Simulation summary

| Compound | Symmetry | Method | Formation energy [eV per atom] |
|---|---|---|---|
| HfTaB4 | #71 | rev-vdW-DF2 | -0.92 |
| Ir2SnGeSe8 | #2 | r²SCAN+D3(BJ) | -0.34 |
| Bi4Te4SeS | #10 | r²SCAN+D3(BJ) | -0.35 |
| IrPd2Al4 | #65 | rev-vdW-DF2 | -0.80 |